## orthorhombic ordered In0.5Ga0.5Pd (space group Cmcm)
PET-OMat-S (machine-learned potential) results
lowest zone-center optical phonon frequency (negative if imaginary): 24.71 cm^-1

## TaMo2S5Se (space group P3m1)
r2SCAN+D3(BJ) results
lowest zone-center optical phonon frequency (negative if imaginary): 22.63 cm^-1

## trigonal InSiS3 (space group P-31m)
rVV10 results
lowest zone-center optical phonon frequency (negative if imaginary): 47.53 cm^-1

## 1T-TiTe2 (space group P-3m1), +1.5% uniaxial strain along [1-100]
LDA results
lowest zone-center optical phonon frequency (negative if imaginary): 103.2 cm^-1

## B2 InRh, -3% biaxial strain in the (001) plane, other dimensions held
PBEsol results
lowest zone-center optical phonon frequency (negative if imaginary): 204.6 cm^-1

## LiMgPtBi (space group F-43m)
PBEsol results
lowest zone-center optical phonon frequency (negative if imaginary): 80.08 cm^-1

## Ti2Pt2NiCuAl2 (space group P-4m2), at 10 GPa
HSE06 results
lowest zone-center optical phonon frequency (negative if imaginary): 55.92 cm^-1

## monoclinic Be2MgSeS2 (space group Cc), -1.2% uniaxial strain along [001]
HSE06 results
lowest zone-center optical phonon frequency (negative if imaginary): 93.94 cm^-1

## PtGaGe (space group F-43m)
PET-OMat-S (machine-learned potential) results
lowest zone-center optical phonon frequency (negative if imaginary): 152.3 cm^-1

## trigonal Zn2Ag (space group P-3m1)
PET-OMat-S (machine-learned potential) results
lowest zone-center optical phonon frequency (negative if imaginary): 65.02 cm^-1

## Ga2AlPAs2 (space group I-4m2), at 2 GPa
PBEsol results
lowest zone-center optical phonon frequency (negative if imaginary): 74.14 cm^-1
directionally averaged lattice thermal conductivity κ_L at room temperature: 36.38 W/m-K
lattice thermal conductivity κ_⊥ (normal to c) at room temperature: 40.04 W/m-K
average κ_L at room temperature (isotopically pure): 37.20 W/m-K

## tetragonal MgCu2Sr2O2Se2 (space group I4/mmm)
PBEsol results
lowest zone-center optical phonon frequency (negative if imaginary): 40.22 cm^-1

## tetragonal Cs2SeCl4Br2 (space group I4/mmm), -1.5% biaxial strain in the (001) plane
r²SCAN results
lowest zone-center optical phonon frequency (negative if imaginary): 41.04 cm^-1
mean clamped-ion dielectric constant: 3.510
long-wavelength refractive index n_∞ averaged over polarisation directions: 1.874
linear birefringence (e-ray index minus o-ray index): 0.106

## Y2C electride (space group R-3m)
optPBE-vdW results
lowest zone-center optical phonon frequency (negative if imaginary): 126.9 cm^-1

## tetragonal CuAuAl4 (space group I422), on the lattice of Mg4AuCu
PBEsol results
lowest zone-center optical phonon frequency (negative if imaginary): 58.15 cm^-1

## hexagonal Al6Zn2Ru (space group P-62m)
PBEsol results
lowest zone-center optical phonon frequency (negative if imaginary): 77.87 cm^-1

## tetragonal BiIn (space group P4/nmm)
rev-vdW-DF2 results
lowest zone-center optical phonon frequency (negative if imaginary): 41.98 cm^-1

## hexagonal Mg3N2 (space group P63/mmc)
SevenNet-0 (machine-learned potential) results
lowest zone-center optical phonon frequency (negative if imaginary): 125.3 cm^-1

## rhombohedral AlB4P3As2 (space group R3m), at 1.5 GPa
GFN1-xTB (tight binding) results
lowest zone-center optical phonon frequency (negative if imaginary): 45.90 cm^-1

## orthorhombic Al4ZnRu3 (space group Pmmm)
PBEsol results
lowest zone-center optical phonon frequency (negative if imaginary): 92.53 cm^-1
λ_e-ph: 0.259
electron mean free path at room temperature: 14.16 nm

## cubic IrTi3 (space group Fm-3m)
HSE06 results
lowest zone-center optical phonon frequency (negative if imaginary): 174.3 cm^-1

## trigonal Tb2O2S (space group P-3m1)
PBEsol results
lowest zone-center optical phonon frequency (negative if imaginary): 99.28 cm^-1

## hexagonal CdBaOS (space group P63mc)
r2SCAN+D3(BJ)-ATM results
lowest zone-center optical phonon frequency (negative if imaginary): 48.68 cm^-1
mean clamped-ion dielectric constant: 4.579
long-wavelength refractive index n_∞ averaged over polarisation directions: 2.140
linear birefringence (e-ray index minus o-ray index): -0.175

## tetragonal Ir3Sc2Ca (space group P4/mmm)
r²SCAN results
lowest zone-center optical phonon frequency (negative if imaginary): 77.80 cm^-1